Computed values

| Crystal | Space group | Case | Method | Remark | Computed VBM–CBM gap [eV] |
|---|---|---|---|---|---|
| Ga3Co2Mn | P4/mmm | - | hybrid DFT (HSE06) | - | 0.00 |
| PbCl4 | C2/c | at 3 GPa | HLE16 | - | 1.72 |
| Y4Te3S4 | C2/m | - | HISS | - | 2.39 |
| ZnNi4Yb | F-43m | - | DFT (r2SCAN) | 4f levels left out | 0.00 |
| AgNa2Br3 | I4/mmm | - | DSH | - | 4.64 |
| HfNi2As2 | P-3m1 | - | r2SCAN-L | - | 0.00 |
| Ta4Pd5Pt | Cmmm | - | HSE12 | - | 0.00 |
| GaAl2InAs2Sb2 | Pm | (010) plane strained biaxially by +1.5%, remaining dimensions unchanged | HISS+SOC | - | 0.80 |
| MoTi5CN5 | P3m1 | - | hybrid DFT (HSE06) | - | 0.00 |
| ZrIn2F6 | C2/m | ε = +2% along [100], all other strain components zero | hybrid DFT (HSE06) | - | 3.55 |
| SnLu2N | R-3m | - | BEEF-vdW | - | 0.00 |
| In2Cu2Pd2TiZr | P-4m2 | - | hybrid DFT (HSE06) | - | 0.00 |